Relaxed structures from a DFT study of interstitial Na at the perfect screw dislocation in ZnTe (F-43m)

They can include metastable forms and reference structures, such as a clean host or a free molecule. Learned potentials proposed many of the starting structures, and made any amorphous part.

The defect in the dipole's cell (NaTe288Zn288, charge +1), relaxed in r2SCAN:
577
Lattice="22.9788 -21.1906 2.1604 22.2197 21.1906 -2.162 0 0 17.2967" pbc="T T T"
Zn 32.453 11.06 -1.045
Te 14.895 10.073 -0.842
Te 29.932 10.231 -0.816
Zn 14.91 7.423 -0.734
Zn 17.391 10.965 -0.677
Te 17.386 13.613 -0.668
Zn 27.393 14.606 -0.676
Te 19.929 6.583 -0.553
Te 27.439 6.689 -0.599
Te 22.409 10.149 -0.597
Zn 24.898 11.064 -0.633
Te 24.896 13.709 -0.581
Zn 19.876 14.52 -0.562
Zn 22.411 7.503 -0.527
Zn 19.951 3.938 -0.365
Zn 27.422 4.05 -0.387
Te 19.852 17.167 -0.417
Zn 22.333 18.086 -0.384
Te 24.968 3.122 -0.315
Te 22.24 20.728 -0.104
Te 22.632 -0.461 0.07
Zn 17.653 0.377 0.071
Zn 25.073 0.507 0.084
Te 15.212 -0.555 0.161
Te 6.109 3.151 0.339
Zn 22.717 -3.106 0.367
Te 27.781 -3.955 0.502
Te 30.391 -0.517 0.518
Zn 38.792 3.897 0.452
Zn 15.235 -3.171 0.564
Te 36.309 2.958 0.638
Zn 8.559 4.09 0.648
Zn 30.301 -3.135 0.724
Te 8.597 6.711 0.779
Te 32.826 -7.528 0.921
Zn 33.725 7.502 0.947
Zn 12.75 -6.664 0.957
Te 12.746 -4.035 0.969
Zn 32.927 -0.407 1.135
Te 11.119 10.121 1.061
Te 33.716 10.147 1.072
Te 10.227 -7.484 1.237
Zn 35.351 -6.733 1.225
Te 35.355 -4.095 1.249
Zn 11.13 7.472 1.152
Zn 31.185 4.057 1.308
Te 31.202 6.694 1.299
Zn 13.638 10.946 1.295
Te 13.69 2.939 1.424
Zn 28.665 11.102 1.372
Zn 7.665 -3.083 1.539
Te 16.164 6.528 1.466
Te 18.65 10.094 1.5
Te 26.169 10.2 1.515
Te 28.669 13.746 1.455
Zn 16.132 14.472 1.49
Zn 37.836 -3.201 1.623
Te 23.683 6.639 1.643
Zn 18.652 7.443 1.585
Zn 26.166 7.558 1.565
Zn 21.14 11.007 1.562
Te 21.136 13.655 1.596
Zn 23.625 14.568 1.597
Te 5.15 -3.935 1.657
Te 28.733 3.106 1.728
Zn 16.173 3.866 1.65
Te 21.235 3.06 1.831
Zn 23.698 3.998 1.833
Te 23.599 17.215 1.754
Te 37.816 -0.558 2.003
Te 7.422 -0.416 1.964
Zn 40.272 0.392 2.089
Zn 2.478 0.473 2.066
Zn 13.818 0.311 2.22
Zn 21.364 0.427 2.2
Te 18.914 -0.511 2.255
Te 26.346 -0.435 2.251
Zn 28.794 0.483 2.305
Te 21.618 -18.129 2.438
Zn 24.092 -17.205 2.438
Zn 9.685 0.688 2.446
Zn 18.971 -3.151 2.548
Zn 4.843 4.035 2.515
Te 24.062 -14.563 2.628
Te 23.985 -3.985 2.551
Zn 26.467 -3.083 2.601
Te 40.087 3.015 2.555
Zn 19.046 -13.739 2.693
Zn 26.547 -13.656 2.701
Zn 21.527 -10.187 2.726
Te 21.521 -7.539 2.703
Zn 24.008 -6.636 2.701
Te 16.498 -4.064 2.717
Te 16.551 -14.641 2.811
Te 19.036 -11.092 2.791
Te 26.542 -11.012 2.766
Te 29.036 -7.486 2.85
Zn 16.508 -6.701 2.824
Te 9.87 3.246 2.84
Zn 29.037 -10.131 2.911
Te 31.56 -4.048 2.937
Zn 35.063 3.923 2.912
Zn 14.013 -10.204 3.01
Te 14.008 -7.564 3.083
Zn 31.561 -6.695 3.064
Te 34.993 6.573 3.053
Zn 11.504 -3.091 3.162
Zn 32.448 11.053 3.275
Te 36.616 -7.602 3.412
Zn 8.964 -6.575 3.447
Zn 34.07 -3.299 3.397
Te 34.138 -0.63 3.436
Te 11.643 -0.501 3.445
Te 12.396 6.566 3.37
Te 32.461 3.261 3.518
Zn 12.443 3.915 3.476
Zn 29.925 7.576 3.478
Te 14.897 10.068 3.487
Te 29.931 10.215 3.5
Te 8.973 -3.92 3.627
Zn 14.91 7.419 3.593
Zn 17.393 10.961 3.65
Zn 27.392 14.606 3.645
Te 27.44 6.671 3.71
Te 22.408 10.148 3.725
Zn 24.897 11.061 3.684
Te 17.389 13.609 3.663
Te 24.896 13.708 3.74
Te 39.101 -4.074 3.777
Te 19.927 6.581 3.769
Zn 22.409 7.502 3.792
Zn 19.877 14.519 3.764
Zn 41.579 -3.15 3.922
Zn 3.867 -3.069 3.861
Te 17.48 2.999 3.874
Zn 27.447 4.031 3.859
Te 19.852 17.165 3.912
Zn 22.332 18.087 3.942
Te 24.979 3.107 4.004
Zn 19.949 3.935 3.955
Zn 32.133 0.782 4.1
Te 41.518 -0.509 4.215
Te 3.729 -0.425 4.191
Zn 36.575 0.39 4.201
Zn 6.168 0.537 4.183
Te 22.24 20.729 4.224
Zn 43.974 0.429 4.252
Te 22.622 -0.466 4.39
Zn 17.65 0.374 4.39
Zn 25.074 0.475 4.366
Te 15.21 -0.558 4.482
Te 25.356 -18.085 4.577
Zn 20.349 -17.251 4.637
Te 29.965 -0.455 4.581
Te 20.235 -4.028 4.723
Zn 22.708 -3.109 4.684
Te 6.109 3.151 4.664
Te 20.313 -14.608 4.832
Zn 22.8 -13.696 4.803
Te 27.743 -3.952 4.816
Zn 38.796 3.885 4.778
Te 27.813 -14.519 4.865
Te 22.79 -11.05 4.884
Zn 25.28 -10.146 4.92
Te 25.274 -7.497 4.88
Zn 20.255 -6.674 4.862
Zn 15.233 -3.173 4.887
Zn 15.289 -13.75 5.011
Zn 17.772 -10.222 4.97
Te 17.768 -7.578 4.974
Zn 27.767 -6.608 4.978
Zn 30.258 -3.122 4.992
Te 36.297 2.957 4.979
Zn 8.56 4.089 4.973
Zn 30.301 -13.626 5.078
Te 15.271 -11.104 5.138
Te 30.309 -10.989 5.099
Te 8.598 6.71 5.105
Te 32.836 -7.544 5.267
Zn 12.747 -6.668 5.28
Te 12.744 -4.039 5.292
Zn 33.73 7.497 5.272
Zn 32.834 -10.191 5.352
Te 11.124 10.117 5.393
Te 33.717 10.143 5.392
Zn 35.359 -6.731 5.547
Zn 11.133 7.468 5.481
Te 10.225 -7.49 5.561
Te 35.36 -4.096 5.579
Te 31.193 6.728 5.626
Zn 13.64 10.951 5.621
Te 13.691 2.938 5.749
Zn 31.137 4.113 5.721
Zn 28.663 11.102 5.683
Te 16.166 6.524 5.791
Te 18.653 10.091 5.826
Te 26.168 10.199 5.83
Te 28.668 13.746 5.774
Zn 16.131 14.483 5.816
Zn 37.847 -3.179 5.929
Zn 7.665 -3.083 5.862
Zn 18.654 7.44 5.909
Zn 26.163 7.555 5.867
Zn 21.142 11.006 5.885
Te 21.139 13.654 5.921
Zn 23.627 14.569 5.918
Te 5.15 -3.934 5.98
Zn 16.174 3.863 5.975
Te 23.681 6.637 5.961
Te 28.693 3.16 6.065
Zn 23.699 3.995 6.137
Te 23.602 17.216 6.076
Te 21.233 3.061 6.151
Te 37.814 -0.556 6.319
Te 7.424 -0.416 6.287
Zn 40.263 0.378 6.401
Zn 2.478 0.474 6.392
Zn 13.82 0.31 6.544
Zn 21.353 0.428 6.513
Te 18.907 -0.513 6.577
Te 26.299 -0.427 6.59
Zn 28.714 0.562 6.628
Te 21.621 -18.128 6.765
Zn 24.094 -17.202 6.763
Zn 9.687 0.688 6.769
Zn 4.843 4.038 6.839
Te 23.975 -3.985 6.875
Zn 18.968 -3.153 6.872
Zn 26.453 -3.073 6.925
Te 40.085 3.007 6.882
Te 24.065 -14.559 6.953
Zn 19.041 -13.745 7.017
Zn 26.55 -13.649 7.025
Zn 21.523 -10.19 7.05
Te 21.517 -7.542 7.028
Zn 24.003 -6.635 7.024
Te 16.495 -4.066 7.041
Te 16.544 -14.651 7.135
Te 19.031 -11.097 7.115
Te 26.549 -11.003 7.09
Zn 16.506 -6.703 7.147
Zn 29.044 -10.113 7.233
Te 29.047 -7.463 7.169
Te 31.577 -3.95 7.213
Te 9.872 3.246 7.165
Zn 14.013 -10.206 7.333
Zn 35.03 3.937 7.277
Te 14.006 -7.567 7.407
Zn 31.561 -6.613 7.365
Te 34.255 -0.534 7.436
Te 34.996 6.583 7.381
Zn 11.504 -3.091 7.485
Zn 32.452 11.058 7.597
Te 36.617 -7.596 7.738
Zn 34.098 -3.124 7.693
Te 12.4 6.565 7.696
Zn 8.963 -6.575 7.769
Te 11.644 -0.502 7.768
Zn 12.444 3.913 7.802
Zn 29.91 7.61 7.804
Te 14.9 10.068 7.81
Te 29.928 10.24 7.822
Te 32.453 3.257 7.851
Zn 14.913 7.419 7.917
Te 8.973 -3.92 7.95
Te 27.425 6.706 8.034
Te 22.41 10.148 8.048
Zn 17.395 10.963 7.973
Zn 24.897 11.066 8
Te 17.392 13.611 7.985
Zn 27.392 14.609 7.966
Te 39.091 -4.064 8.102
Te 19.929 6.582 8.093
Zn 22.411 7.502 8.112
Te 24.896 13.712 8.062
Zn 19.88 14.519 8.088
Zn 3.869 -3.067 8.183
Zn 41.571 -3.149 8.249
Te 17.482 3 8.199
Zn 27.409 4.077 8.192
Te 19.857 17.165 8.233
Zn 32.268 0.713 8.293
Te 24.96 3.119 8.329
Zn 19.952 3.936 8.278
Zn 22.336 18.086 8.265
Te 41.508 -0.508 8.539
Te 3.734 -0.423 8.513
Zn 6.172 0.54 8.506
Te 22.245 20.729 8.543
Zn 36.438 0.328 8.587
Zn 43.966 0.428 8.577
Te 22.592 -0.467 8.715
Zn 17.651 0.375 8.715
Zn 25.026 0.488 8.689
Te 15.21 -0.557 8.807
Te 30.022 -0.42 8.8
Te 25.357 -18.083 8.902
Zn 20.344 -17.253 8.962
Te 20.231 -4.029 9.049
Zn 22.703 -3.109 9.008
Te 6.111 3.153 8.987
Zn 22.799 -13.695 9.127
Te 27.744 -3.944 9.132
Zn 38.793 3.888 9.104
Te 20.311 -14.608 9.155
Te 27.815 -14.515 9.189
Te 22.791 -11.048 9.207
Zn 25.281 -10.143 9.242
Te 25.276 -7.492 9.202
Zn 20.254 -6.674 9.187
Zn 15.235 -3.172 9.212
Zn 15.294 -13.748 9.337
Zn 17.773 -10.221 9.294
Te 17.767 -7.578 9.299
Zn 27.77 -6.604 9.299
Zn 30.247 -3.101 9.279
Te 36.301 2.958 9.31
Zn 8.561 4.093 9.295
Zn 30.303 -13.62 9.4
Te 30.311 -10.98 9.42
Te 8.599 6.715 9.427
Te 15.272 -11.102 9.462
Te 32.831 -7.513 9.567
Zn 12.749 -6.666 9.604
Te 12.746 -4.037 9.616
Zn 33.737 7.515 9.6
Zn 32.832 -10.167 9.666
Te 11.123 10.129 9.707
Te 33.72 10.158 9.716
Zn 11.132 7.478 9.8
Te 10.227 -7.486 9.882
Zn 35.352 -6.694 9.859
Te 35.345 -4.059 9.874
Te 31.191 6.768 9.94
Zn 13.639 10.959 9.938
Zn 31.135 4.162 10.016
Zn 28.663 11.117 10.01
Te 13.694 2.939 10.075
Te 16.168 6.527 10.117
Te 28.669 13.758 10.099
Zn 16.131 14.485 10.136
Zn 7.665 -3.081 10.186
Zn 18.657 7.442 10.234
Zn 26.149 7.587 10.189
Te 18.655 10.094 10.151
Te 26.165 10.222 10.155
Zn 21.144 11.006 10.21
Te 21.139 13.655 10.247
Zn 23.629 14.566 10.245
Te 5.15 -3.932 10.303
Zn 37.83 -3.171 10.259
Zn 16.177 3.866 10.3
Te 23.679 6.644 10.288
Te 28.686 3.216 10.374
Te 23.6 17.214 10.403
Te 21.231 3.065 10.48
Zn 23.694 4.003 10.467
Te 7.424 -0.413 10.612
Te 37.801 -0.544 10.654
Zn 40.254 0.388 10.724
Zn 2.482 0.475 10.713
Zn 21.345 0.433 10.845
Zn 28.673 0.617 10.771
Te 18.903 -0.511 10.906
Te 26.29 -0.42 10.892
Zn 13.823 0.312 10.869
Te 21.618 -18.128 11.089
Zn 24.092 -17.202 11.087
Zn 9.688 0.69 11.092
Te 23.981 -3.98 11.198
Zn 18.971 -3.152 11.199
Zn 26.459 -3.071 11.242
Te 40.083 3.013 11.208
Zn 4.845 4.039 11.162
Te 24.065 -14.559 11.277
Zn 19.043 -13.742 11.342
Zn 26.55 -13.648 11.349
Zn 24.008 -6.633 11.348
Te 19.034 -11.094 11.439
Te 26.549 -11.002 11.413
Zn 21.526 -10.187 11.373
Te 21.521 -7.538 11.351
Te 16.498 -4.063 11.367
Te 16.547 -14.647 11.461
Te 29.048 -7.463 11.49
Zn 16.509 -6.699 11.472
Te 31.564 -3.947 11.517
Te 9.872 3.249 11.488
Zn 29.045 -10.114 11.556
Zn 35.061 3.942 11.566
Zn 14.018 -10.199 11.657
Te 14.009 -7.561 11.731
Zn 31.564 -6.617 11.68
Te 34.995 6.593 11.707
Zn 11.506 -3.088 11.809
Te 34.229 -0.541 11.832
Zn 32.455 11.07 11.923
Te 36.616 -7.588 12.046
Zn 34.081 -3.139 11.997
Te 12.399 6.569 12.016
Zn 8.966 -6.569 12.092
Te 11.646 -0.499 12.092
Te 32.455 3.315 12.133
Zn 12.444 3.918 12.124
Zn 29.917 7.628 12.13
Te 14.897 10.075 12.131
Te 29.93 10.256 12.147
Zn 14.911 7.425 12.24
Te 8.975 -3.915 12.274
Zn 32.163 0.777 12.264
Zn 17.393 10.966 12.297
Zn 24.9 11.065 12.337
Te 17.387 13.615 12.309
Zn 27.394 14.608 12.296
Te 39.1 -4.061 12.417
Te 19.931 6.584 12.42
Te 27.421 6.751 12.352
Zn 22.412 7.506 12.443
Te 22.411 10.151 12.376
Te 24.898 13.71 12.391
Zn 19.876 14.521 12.413
Zn 3.868 -3.069 12.509
Te 17.483 3.002 12.526
Zn 27.4 4.138 12.502
Zn 41.579 -3.147 12.568
Zn 19.951 3.938 12.607
Te 19.85 17.168 12.56
Zn 22.331 18.086 12.591
Te 24.972 3.125 12.655
Te 3.731 -0.424 12.839
Zn 6.169 0.538 12.831
Te 41.521 -0.504 12.85
Zn 36.455 0.396 12.886
Zn 43.977 0.431 12.895
Te 22.237 20.728 12.872
Te 22.601 -0.463 13.04
Te 29.986 -0.464 12.981
Zn 17.652 0.378 13.046
Zn 25.033 0.49 13.014
Te 15.212 -0.554 13.134
Te 25.358 -18.082 13.224
Zn 20.343 -17.251 13.287
Zn 22.716 -3.107 13.337
Te 6.11 3.152 13.311
Te 20.241 -4.024 13.374
Zn 38.78 3.893 13.427
Te 20.313 -14.606 13.479
Te 27.816 -14.514 13.512
Zn 22.8 -13.694 13.45
Te 22.792 -11.047 13.531
Te 25.277 -7.493 13.527
Zn 20.259 -6.67 13.511
Te 27.748 -3.953 13.455
Zn 15.236 -3.169 13.537
Zn 17.777 -10.216 13.618
Zn 25.282 -10.144 13.567
Te 17.772 -7.573 13.623
Zn 27.773 -6.618 13.626
Zn 30.269 -3.205 13.641
Te 36.282 2.986 13.645
Zn 8.56 4.092 13.619
Zn 15.293 -13.741 13.662
Zn 30.303 -13.619 13.724
Te 30.312 -10.98 13.743
Te 15.276 -11.095 13.786
Te 8.598 6.713 13.75
Te 32.831 -7.512 13.887
Zn 12.752 -6.66 13.928
Te 12.747 -4.032 13.94
Zn 33.745 7.53 13.93
Zn 32.832 -10.165 13.986
Te 11.121 10.126 14.029
Te 33.726 10.171 14.041
Zn 11.132 7.476 14.123
Te 10.229 -7.476 14.207
Zn 35.357 -6.71 14.175
Te 35.366 -4.074 14.166
Te 31.2 6.792 14.262
Zn 13.637 10.96 14.262
Zn 28.666 11.108 14.346
Te 13.691 2.941 14.398
Zn 31.266 4.197 14.42
Te 16.166 6.529 14.439
Te 28.67 13.751 14.428
Zn 7.666 -3.081 14.511
Zn 26.163 7.568 14.547
Te 18.653 10.094 14.474
Te 26.169 10.209 14.491
Zn 21.142 11.007 14.535
Zn 16.125 14.488 14.46
Te 5.151 -3.933 14.629
Zn 37.843 -3.165 14.571
Zn 28.443 0.8 14.628
Zn 16.174 3.867 14.624
Te 23.683 6.645 14.617
Zn 18.655 7.443 14.559
Te 21.138 13.655 14.57
Zn 23.627 14.567 14.57
Te 28.72 3.335 14.676
Te 23.6 17.214 14.726
Te 21.236 3.065 14.806
Zn 23.697 4.006 14.793
Te 37.836 -0.53 14.932
Te 7.424 -0.414 14.936
Zn 40.286 0.403 15.034
Zn 2.476 0.472 15.04
Te 18.914 -0.508 15.232
Te 26.301 -0.44 15.235
Zn 13.82 0.312 15.194
Zn 21.361 0.433 15.181
Na 31.755 0.539 15.32
Te 21.622 -18.127 15.411
Zn 24.095 -17.201 15.41
Zn 9.687 0.689 15.417
Te 23.998 -3.973 15.527
Zn 18.974 -3.148 15.523
Te 40.089 3.022 15.525
Zn 4.843 4.035 15.487
Te 24.067 -14.558 15.6
Zn 26.499 -3.115 15.596
Zn 19.044 -13.738 15.664
Zn 26.551 -13.649 15.673
Te 26.55 -11.003 15.737
Zn 21.528 -10.184 15.698
Te 21.526 -7.534 15.676
Zn 24.013 -6.629 15.675
Te 16.501 -4.059 15.69
Te 16.549 -14.641 15.784
Te 19.037 -11.09 15.763
Te 29.052 -7.466 15.817
Zn 16.513 -6.695 15.796
Te 9.87 3.248 15.812
Zn 29.046 -10.116 15.881
Te 31.589 -3.954 15.88
Zn 34.978 3.969 15.932
Zn 14.024 -10.191 15.982
Zn 31.567 -6.62 16.006
Te 35.009 6.613 16.033
Te 14.013 -7.554 16.055
Zn 11.505 -3.088 16.135
Zn 34.164 -3.204 16.314
Te 34.306 -0.594 16.317
Te 12.397 6.569 16.34
Te 36.608 -7.585 16.376
Zn 8.965 -6.572 16.419
Te 11.645 -0.499 16.418
Zn 12.442 3.917 16.448
Te 32.494 3.189 16.457
Zn 29.929 7.597 16.481
Te 8.974 -3.917 16.6
Te 39.085 -4.056 16.744
Zn 3.868 -3.069 16.833
Te 17.482 3.001 16.848
Zn 41.569 -3.145 16.895
Te 41.501 -0.502 17.185
Te 3.731 -0.425 17.163
Zn 36.586 0.345 17.179
Zn 43.963 0.428 17.226
Zn 6.169 0.537 17.155
Te 25.357 -18.084 17.549
Zn 20.348 -17.246 17.607
Te 20.243 -4.022 17.696
Te 20.314 -14.603 17.802
Te 27.814 -14.518 17.836
Zn 22.801 -13.693 17.774
Zn 20.261 -6.668 17.835
Te 22.792 -11.047 17.855
Zn 17.78 -10.211 17.943
Zn 25.282 -10.145 17.89
Te 17.774 -7.569 17.947
Te 25.28 -7.494 17.851
Zn 15.3 -13.73 17.985
Zn 30.301 -13.625 18.048
Zn 27.776 -6.611 17.95
Te 15.28 -11.087 18.111
Te 30.309 -10.987 18.069
Zn 32.831 -10.179 18.311
